{"compound": "CaNiGa4", "space_group": "Cmcm, orthorhombic", "system": "(112) surface plane, Ga termination above Ni", "method": "DFT (r2SCAN)", "direction-averaged surface stress (tensile positive) [N/m]": 0.8}
{"compound": "KAuS5", "space_group": "Ibam, orthorhombic", "system": "(100) surface plane, 4 S termination above S", "method": "DFT (r2SCAN)", "direction-averaged surface stress (tensile positive) [N/m]": 0.1}
{"compound": "CoB2O4", "space_group": "C2/c, monoclinic", "system": "(100) surface plane, B termination above 2 O", "method": "r²SCAN+U", "direction-averaged surface stress (tensile positive) [N/m]": 1.6}
{"compound": "Zr6ZnSn", "space_group": "Pm-3, cubic", "system": "(110) surface plane, a half-occupied layer of ZnSn termination above 2 Zr", "method": "DFT (r2SCAN)", "direction-averaged surface stress (tensile positive) [N/m]": 1.7}
{"compound": "ScZrN2", "space_group": "P4/mmm, tetragonal", "system": "(100) surface plane, a half-occupied layer of ZrN termination above ScN", "method": "DFT (r2SCAN)", "direction-averaged surface stress (tensile positive) [N/m]": 1.2}
{"compound": "Bi2MoO6", "space_group": "Pca2_1, orthorhombic", "system": "(100) surface plane, O termination above a half-occupied layer of O, Mo, 2 Bi, a half-occupied layer of O and 3 O", "method": "DFT (r2SCAN)", "direction-averaged surface stress (tensile positive) [N/m]": -0.2}
{"compound": "CaP3", "space_group": "P-1, triclinic", "system": "(010) surface plane, Ca termination above 2 P", "method": "DFT (r2SCAN)", "direction-averaged surface stress (tensile positive) [N/m]": -0.8}
{"compound": "Sr2Rh3Ir", "space_group": "R-3m, rhombohedral", "system": "(01-12) surface plane, a half-occupied layer of Rh termination above Sr", "method": "DFT (r2SCAN)", "direction-averaged surface stress (tensile positive) [N/m]": 1.6}
{"compound": "ZrNb3C4", "space_group": "R-3m, rhombohedral", "system": "(01-18) surface plane, ZrNb3C4 termination above ZrNb3C4", "method": "DFT (r2SCAN)", "direction-averaged surface stress (tensile positive) [N/m]": 3.3}
{"compound": "Li2TaO3", "space_group": "Immm, orthorhombic", "system": "(001) surface plane, Li termination above O", "method": "DFT (r2SCAN)", "direction-averaged surface stress (tensile positive) [N/m]": -0.6}
{"compound": "LaAsS", "space_group": "Pnma, orthorhombic", "system": "(101) surface plane, S (out of LaS) termination above La (out of LaS) and 2 As", "method": "DFT (r2SCAN)", "direction-averaged surface stress (tensile positive) [N/m]": 0.5}
{"compound": "famatinite-type Cu3AsSe4", "system": "(001) surface plane, a half-occupied layer of Cu termination above 2 Se", "method": "DFT (r2SCAN)", "direction-averaged surface stress (tensile positive) [N/m]": 0.2}
{"compound": "Ba7TeSe5", "space_group": "Cmcm, orthorhombic", "system": "(010) surface plane, Te termination above 2 Se and 2 Ba", "method": "r²SCAN+rVV10", "direction-averaged surface stress (tensile positive) [N/m]": -0.6}
{"compound": "Ba2SrSnSe4", "space_group": "P2/m", "system": "(001) surface, ending in half a plane of BaSn over 2 Se", "method": "r²SCAN+rVV10", "direction-averaged surface stress (tensile positive) [N/m]": 0.1}
{"compound": "ω-Zr", "space_group": "P6/mmm, hexagonal", "system": "(10-11) surface plane, Zr termination above Zr and Zr", "method": "DFT (r2SCAN)", "direction-averaged surface stress (tensile positive) [N/m]": 2.1}
{"compound": "YB2C", "space_group": "Pbam, orthorhombic", "system": "(100) surface plane, C termination above B", "method": "DFT (r2SCAN)", "direction-averaged surface stress (tensile positive) [N/m]": 0.0}